Calculated properties

crystal; symmetry; case; theory; result
ZnGaRu4Sc2; P4/mmm, tetragonal; -; AM05; electronic density of states near the Fermi level (within about 0.2 eV) 1.132 states/eV per atom
ZnAu2SiS4; I-4, tetragonal; -; WC; lowest zone-centre optic mode frequency (negative when imaginary) -34.72 cm^-1
Pb2Au2LaCa; P-3m1, trigonal; -; HISS; average volume per atom 26.2 Å³ per atom
Zn2Ge3; C2/m, monoclinic; cell parameters taken from Mg2Ge3; optB86b-vdW; electronic density of states near the Fermi level (within about 0.2 eV) 0.456 states/eV per atom
Mn2C; Pnnm, orthorhombic; ↑↑ spin arrangement; HSE12; net magnetic moment μ 1.84 Bohr magnetons per atom
Rh2MnS4; Fd-3m, cubic; -; PBEsol; "polycrystalline shear wave velocity 2.727 km s⁻¹; Debye temperature from elastic wave velocities 353.7 K; harmonic mean of the directional hole effective masses 1.409 m0"
AlCo3Ti2; P4/mmm, tetragonal; -; MACE-MPA-0 (machine-learned potential); lowest zone-centre optic mode frequency (negative when imaginary) 126.5 cm^-1
Al5Rh3Pt2; P4/mmm, tetragonal; -; RPA@r2SCAN; E_f -1.02 eV atom⁻¹
C2CuN2Se2; C2/m, monoclinic; under an applied pressure of 0.5 GPa; r2SCAN+D3(BJ); degree of spin polarisation around EF -13.43 %
Ru6Nb2Ta3Hf; P4mm, tetragonal; -; PBEsol; lowest zone-centre optic mode frequency (negative when imaginary) 37.08 cm^-1
CuV2Se4; C2/m; -; PBEsol; average volume per atom 17.0 Å³ per atom
AuLaSi; P6_3mc, hexagonal; -; PBEsol; compression modulus 95 GPa